Calculations on Zn7Ag in P-6m2, no. 187 with PET-OMAD-S (machine-learned potential) (remark: doubtful: the cell and its end members may not have kept one structure) yield an alloy formation energy referenced to the P63/mmc phases of zinc and silver of -47.59 meV atom⁻¹.
With PBEsol, we obtain for ZnAg3 in Imm2, no. 44 (remark: doubtful: the cell and its end members may not have kept one structure) an alloy formation energy referenced to the P63/mmc phases of zinc and silver of -40.78 meV atom⁻¹.